First-principles data

1. SrGeS2 (space group P4/mmm, No. 123): HSE06 hybrid DFT computed smallest direct gap 1.170 eV
2. NiCu6 (space group R-3, No. 148): GFN1-xTB (tight binding) elastic constant C44 17.51 GPa, Poisson's ratio (Hill average) 0.379, longitudinal speed of sound in a polycrystal 3.631 km/s, transverse speed of sound in a polycrystal 1.603 km/s, elastic Debye temperature 225.7 K